Simulation summary

HSE predicts that a Ga atom (bonded to 2 N at 2.18 to 2.21 Å with an angle of 94°; 2.6 Å from the defect's centre; 0.2 Å into the GaN from the interface at the Ga face (0001) of GaN) at an N vacancy with added O (charge -1; 1.4 Å into the GaN from the interface at the Ga face (0001) of GaN) in a stack of GaN capped with SiO2 on its polar surfaces (remark: one small model of the interface) has a ground-state IAO charge of Ga of 0.40 e.

HSE gives a Ga atom (bonded to 3 N at 1.94 Å; 2.0 Å from the defect's centre; 1.0 Å into the Al0.25Ga0.75N from the interface at the N face (000-1) of GaN) at an N vacancy (charge +1; 1.6 Å into the Al0.25Ga0.75N from the interface at the N face (000-1) of GaN) in a stack of Al0.25Ga0.75N/GaN(0001) with the Al0.25Ga0.75N coherently strained to the substrate (remark: one small model of the interface; the alloy is an ordered stand-in) a ground-state IAO charge of Ga of 0.68 e.